Calculated properties

Calculations on thermal ALD of Ru on Ru(0001) from RuH2(PF3)4, then O2, then CH3OH (doses: 10 Pa for 2 s then 100 Pa for 10 s then 100 Pa for 10 s, with 5 s purges) with a mean-field microkinetic model on optB88-vdW//rev-vdW-DF2 (worse than guessing on published processes) (remark: this model missed its lab check; unlimited, CVD-like growth from an endless supply of gas; not yet steady) yield a net areal density of Ru atoms added per cycle at 100 °C of 0.94 atoms/nm².